First-principles data

PBEsol on HSE06 geometries predicts that La on the Zr site in monoclinic ZrHfO<sub>4</sub> (Pc) (polar orthorhombic phase, Hf and Zr in alternate (001) planes, charge +1, spin 1, about C1 symmetry, nucleus: Hf with 7 O at 2.02 to 2.27 Å, 7.73 Å from the atom with the most spin) (remark: a lower, rearranged state exists; the defect's images may have set the spin's place) has a local spin population from Voronoi analysis of 0.007 electrons. HSE06 gives a substitutional Pd atom in diamond cubic Si (charge +1, spin 1/2, about C3v symmetry, nucleus: Si with 3 Si at 2.34 Å and 1 Pd at 2.40 Å, with the most spin) a local spin population from Voronoi analysis of 0.292 electrons, a local s-channel spin population (PAW-sphere projection) of 0.013 electrons and a PAW-sphere p spin population of the atom of 0.115 electrons. HSE06 gives Hf on the Si site in β-Si<sub>3</sub>N<sub>4</sub> (charge -1, spin 1/2, about Cs symmetry, nucleus: Si with 4 N at 1.67 to 1.74 Å, 3.24 Å from the atom with the most spin) a local spin population from Voronoi analysis of 0.003 electrons, a local s-channel spin population (PAW-sphere projection) of 0.001 electrons and a PAW-sphere p spin population of the atom of 0.002 electrons. r2SCAN on HSE06 geometries predicts that B on the C site in 3C-SiC (F-43m) (3C polytype, charge +1, spin 1, about C3v symmetry, nucleus: C with 4 Si at 1.88 to 1.90 Å, 3.09 Å from the atom with the most spin, mean of 6 alike) (remark: the ground state is unsure) has a local spin population from Voronoi analysis of 0.079 electrons. PBEsol on HSE06 geometries predicts that Ru on the Hf site in monoclinic HfO<sub>2</sub> (charge +2, spin 1, about C1 symmetry, nucleus: Hf with 7 O at 2.03 to 2.23 Å, 3.43 Å from the atom with the most spin) has a local spin population from Voronoi analysis of 0.004 electrons. r2SCAN on HSE06 geometries gives As on Si's site next to N on O's site in alpha-quartz SiO2 (P3221) (charge -1, spin 1/2, about C1 symmetry, nucleus: O with 1 Si at 1.60 Å and 1 As at 1.95 Å, 1.95 Å from the atom with the most spin) (remark: this charge is never the stable one) a local spin population from Voronoi analysis of 0.230 electrons.